First-principles data

1. ordered CsK$_{1.5}$Na$_{0.5}$H$_2$F (C2): r²SCAN (remark: doubtful: the cell and its end members may not have kept one structure) ΔE$_{mix}$ vs. Immm CsNa$_2$H$_2$F and Immm CsK$_2$H$_2$F 11.67 meV per atom